| formula | symmetry | functional | result |
|---|---|---|---|
| Mg₂Ga₂Se₅ | P-3m1, No. 164 | HSE06 | calculated least direct gap 1.38 eV; calculated band gap with spin-orbit coupling 1.23 eV |
| Sr₂ZnGeSi₂ | P6₃/mmc, No. 194 | r²SCAN | volume 23.8 Å³ per atom |
| α-CsSO₂F | Pnma, No. 62 | r²SCAN | bulk modulus 16 GPa |
| Hg2Cd2ZnTe5 | C2 | r2SCAN+rVV10 | net moment 0.00 μB per atom |